* UNi₄In (F4̄3m, No. 216), Cd replacing In, 1 in 4: GGA-PBEsol substitution energy 0.13 eV
* Zr₃O (R3̄c, No. 167), Nb replacing Zr, 1 in 24: HSE substitution energy 0.91 eV
* Co₃Pt₂Pd₂Ni (P4̄m2, No. 115), Al replacing Co (site 3 of 3), 1 in 12: MACE-MPA-0 (machine-learned potential) substitution energy -2.07 eV
* Zn2PBr (P-4m2), S substituting for Br, 1 in 8: GGA-PBEsol substitution energy 0.69 eV